Computed values

Within PBEsol on r2SCAN+rVV10 geometries, an isolated slab with 4 metal-atom layers built from bulk P42/nmc Hf0.5Zr0.5O2 in the (001) orientation (indexed on a 3.6 × 3.6 × 5.2 Å cell, Hf and Zr in alternate planes, in-plane lattice relaxed, with areas as cut, bare) (remark: not checked against measurements) is found to have a parent-crystal ΔE vs. bulk monoclinic (P21/c) of 106.7 meV per cation.
an isolated slab with 6 metal-atom layers built from bulk P42/nmc ZrO2 in the (110) orientation (planes indexed in a 3.6 Å × 3.6 Å × 5.2 Å cell, 3 O → 2 N exchanges at a coverage of 1 per 26 Å² cell on each face) was studied in LDA on r2SCAN+rVV10 geometries (remark: not checked against measurements), where its parent-crystal ΔE vs. bulk monoclinic (P21/c) equals 54.7 meV per cation.
Within r2SCAN on r2SCAN+rVV10 geometries, a free-standing (111) film of 5 cation layers cut from polar orthorhombic (Pca21) HfO2 (polar axis c, with 2 × (F⁻ added on the positive face and O replaced by F on the negative face) per 45 Å² cell) (remark: not checked against measurements) is found to have a parent-crystal ΔE vs. bulk monoclinic (P21/c) of 61.7 meV per cation and a vacuum level of the positively polarized surface relative to the negatively polarized surface of 0.05 eV.